Q: What does MACE-MPA-0 (machine-learned potential) give for a neutral Hf-site vacancy in orthorhombic HfMnIr2 (Pmmm, No. 47) (32-atom host supercell, chemical potentials taken from the elemental phases)?
A: The energy of formation is 4.27 eV.